{"compound": "wurtzite-type Al0.67Sc0.33N(0001) capacitor with Ti-terminated TiN(111) electrodes at zero bias", "system": "8 cation planes thick, ordered alloy with zigzag chains of the rarer cation, rock-salt TiN strained to fit the film, abrupt single-domain model, polarized from bottom to top, with one added H atom in the layer of cation plane 5 from the bottom, one per 55 Å², neutral cell", "method": "r2SCAN+rVV10", "remark": "not checked against measurements; the electrode is strained by up to 5.6%", "formation energy of the added H (relative to H2 at 0 K, uncorrected) [eV]": 1.37, "number of electrons that the defect gives the bottom electrode's own atoms (Bader)": 0.19, "number of electrons that the defect gives the top electrode's own atoms (Bader)": -0.04, "Bader charge of the added H [e]": 0.34}